DFT results

In4GaAl2As7 (P1), neutral Al vacancy (site 1 of 2), 28-atom cell, from the pure elements / PBEsol / ΔEf: 3.48 eV
Zn7S4Te3 (R3m), neutral S vacancy (site 2 of 4), 42-atom cell, from the pure elements / r2SCAN / ΔEf: 4.22 eV
SrLaTi2O6 (I-42m), neutral V_Ti defect, 40-atom supercell, referenced to the pure elements / PET-MAD-S 1.6 (machine-learned potential) / ΔEf: 3.49 eV
Cd3S2Se (P63mc), neutral F_i defect, 36-atom supercell, referenced to the pure elements / r2SCAN / ΔEf: -1.52 eV
Mn4CuAl5 (P4/mmm), neutral V_Cu defect, 40-atom supercell, referenced to the pure elements / r2SCAN+rVV10 (remark: doubtful: it includes the strain energy of another functional's geometry) / ΔEf: 0.73 eV
fluorite PuO2, neutral O_i defect, plutonium-rich, 24 atoms/cell / r2SCAN / ΔEf: 5.65 eV
Sc6Ag5Cu (Immm), neutral O_i defect, 24-atom supercell, referenced to the pure elements / N12 (remark: doubtful: it includes the strain energy of another functional's geometry) / ΔEf: -4.42 eV
PdCl2, neutral V_Cl defect in a sheet, palladium-rich, 36 atoms/cell / HSE06 / ΔEf: 1.09 eV
Sc8PdCu2 (C2/m), neutral V_Cu defect, 33-atom supercell, referenced to the pure elements / HSE06 (remark: doubtful: it includes the strain energy of another functional's geometry) / ΔEf: 1.29 eV
TiMn2O6 (P-31m), neutral O interstitial, 27-atom cell, from the pure elements / LDA (remark: not the ground state; doubtful: it includes the strain energy of another functional's geometry) / ΔEf: 2.54 eV
In7Sn2 (P-31m), neutral In_i defect, indium-rich, 27 atoms/cell / r2SCAN (remark: doubtful: it includes the strain energy of another functional's geometry) / ΔEf: 1.31 eV
CdZnSSe (P3m1), neutral Zn_Cd defect (next to 4 Se), 48-atom supercell, referenced to the pure elements / r2SCAN+D4 / ΔEf: -0.36 eV